{"compound": "IrAg₂CuAl₄", "space_group": "P3m1, No. 156", "system": "neutral Oᵢ defect, 32-site supercell", "method": "GGA-PBEsol", "DOS near E_F (about ±0.4 eV) [states/eV per atom]": 0.271}
{"compound": "CaPtSiGe₂", "space_group": "I4mm, No. 107", "system": "Cd_{Ca} defect, 1/5 substitution", "method": "HISS", "DOS near E_F (about ±0.4 eV) [states/eV per atom]": 0.239}
{"compound": "Ru2CoNi2Al3", "space_group": "R3m", "system": "neutral Co vacancy, 32-atom cell", "method": "GGA-PBEsol", "DOS near E_F (about ±0.4 eV) [states/eV per atom]": 0.683, "spin polarization near the Fermi level [%]": -31.75, "net magnetic moment of the simulation cell (spin only) [Bohr magnetons]": 8.329, "highest spin moment of any atom [Bohr magnetons]": 1.756}
{"compound": "Ni2Sn2Sb", "space_group": "P-1", "method": "GGA-PBEsol", "DOS near E_F (about ±0.4 eV) [states/eV per atom]": 0.455}
{"compound": "Ba4SrSn3O12", "space_group": "Im-3m", "system": "neutral Sr-on-Ba antisite, 40-atom cell", "method": "GGA-PBEsol", "DOS near E_F (about ±0.4 eV) [states/eV per atom]": 0.752}
{"compound": "TaW₃S₅Se₃", "space_group": "Pm, No. 6", "system": "substitutional vanadium impurity at the tungsten site (next to 2 S and 4 Se), 1/6 substitution", "method": "r2SCAN+D3(BJ)", "DOS near E_F (about ±0.4 eV) [states/eV per atom]": 0.261}
{"compound": "TiNi₅Si", "space_group": "P4/mmm, No. 123", "method": "DFT-LDA", "DOS near E_F (about ±0.4 eV) [states/eV per atom]": 0.385}
{"compound": "Ti₅TaN₆", "space_group": "C2/m, No. 12", "system": "neutral Heᵢ defect, 36-site supercell", "method": "r²SCAN", "DOS near E_F (about ±0.4 eV) [states/eV per atom]": 0.411}